First-principles data

Crystal; Space group; Case; Theory; Remark; E_form [eV]
GeSi5N8; I-4; neutral H interstitial, 56-atom cell, from the pure elements; r2SCAN; doubtful: a missing or small moment may come from starting with too little spin, or none; 3.3
TaNbAl6 intermetallic; C2/m; neutral Ta-on-Al antisite (next to 8 Al, 3 Nb and 1 Ta), 24-atom cell, from the pure elements; PBEsol; -; 1.8
tetragonal perovskite barium metatitanate; -; neutral Ba vacancy, 30-atom cell, from the pure elements; MACE-MPA-0 (machine-learned potential); -; 8.2
Ti3CN2; P-3m1; neutral Ti vacancy (site 1 of 3), 48-atom cell, from the pure elements; PBEsol; -; 4.1
red copper oxide; Cmme; neutral Cu vacancy (site 2 of 2), under +2.4% of biaxial strain in the (110) plane, 24-atom cell, O-rich; SevenNet-0 (machine-learned potential); -; -0.3
InAlPAs; P3m1; neutral Al vacancy, 36-atom cell, from the pure elements; r2SCAN; doubtful; 4.4
W2SSe3; P3m1; neutral S vacancy, 24-atom cell, from the pure elements; LDA; doubtful: it includes the strain energy of another functional's geometry; 4.4
Ga8Se5S3; Cm; neutral Se vacancy (site 2 of 5), 32-atom cell, from the pure elements; MACE-MPA-0 (machine-learned potential); doubtful: it includes the strain energy of another functional's geometry; 2.4
CaCl2-type germanium(IV) oxide; -; neutral O vacancy, under -1% of biaxial strain in the (100) plane, 24-atom cell, Ge-rich; PBEsol; -; 2.0
TaWMoS6 (tantalum tungsten molybdenum sulfide); Cm; neutral W-on-S antisite (site 5 of 6), 27-atom cell, from the pure elements; r2SCAN; doubtful: it includes the strain energy of another functional's geometry; 5.0
SrSi2; R-3m; neutral Si vacancy, 36-atom cell, Si-rich; PBE; doubtful: it includes the strain energy of another functional's geometry; 2.4
Hf4TiN5 (hafnium titanium nitride); I4/mmm; neutral N vacancy (next to 6 Hf), 50-atom cell, from the pure elements; PBEsol; doubtful; 3.4
GaAlN2 (gallium aluminum nitride); P3m1; neutral native Ga interstitial, 36-atom cell, from the pure elements; PW91; doubtful: it includes the strain energy of another functional's geometry; 9.4
TaWMo2N4; P3m1; neutral Mo-on-W antisite, 32-atom cell, from the pure elements; PBE; doubtful: it includes the strain energy of another functional's geometry; -0.6
PdAu; R-3m; neutral Pd vacancy, under +0.75% of biaxial strain in the (0001) plane ({111} on the underlying cubic axes), 32-atom cell, Pd-rich; MACE-MPA-0 (machine-learned potential); -; 1.1
Hf4CN3; R-3m; neutral Hf vacancy (next to 6 N), 32-atom cell, from the pure elements; PBEsol; -; 3.0
Cu4BN2Cl; P4/mmm; neutral N vacancy, 32-atom cell, from the pure elements; WC; doubtful: it includes the strain energy of another functional's geometry; 2.4
Ge2SbGaTe5; P3m1; neutral Te vacancy (next to 6 Ge), 36-atom cell, from the pure elements; rev-vdW-DF2; -; 1.4
rock-salt lead monoselenide; Fm-3m; neutral native Se interstitial, 32-atom cell, Pb-rich; r2SCAN; doubtful; 3.4
germanium(II) telluride; Cm; neutral Ge-on-Te antisite, under -1.6% of biaxial strain in the (10-10) plane, 32-atom cell, Ge-rich; LDA; -; 1.3
MgZnO2; P3m1; neutral F interstitial, 36-atom cell, from the pure elements; PBEsol; -; -0.5
Ba2CoO4 (barium cobalt oxide); Pnma; neutral native O interstitial, 28-atom cell, from the pure elements; PBEsol; not the ground state; 0.3
Ge3Si3N8; P-6; neutral N vacancy (next to 3 Si), 28-atom cell, from the pure elements; PBE; doubtful: it includes the strain energy of another functional's geometry; 5.5
GaAl5Sb6 (gallium aluminum antimonide); P3m1; neutral Li interstitial, 36-atom cell, from the pure elements; r2SCAN; -; 0.5